DFT results

When RbFr4Br5(100) (Immm) (5.1 Å thin film) is calculated with PBEsol, the surface energy is 0.15 J/m².